Computed values

We ran HISS on rhombohedral AgAlSe2 in R-3m, #166 (in the AgAlS2 lattice) and found that its computed band gap is 1.91 eV. When unstrained AgAlSe2 (chalcopyrite, I-42d) is measured, the band gap is 2.55 eV.

We ran SevenNet-0 (machine-learned potential) on Ti3V3MoW2Co3 in Imm2 and found that its transverse speed of sound in a polycrystal is 1.895 km/s and its elastic Debye temperature is 266.3 K.

We ran revM06 on triclinic K6B2AsP3 in P1, #1 and found that its computed band gap is 3.32 eV.

We ran PBEsol on Na2Mg2PAs in P4mm and found that its bulk modulus is 37 GPa.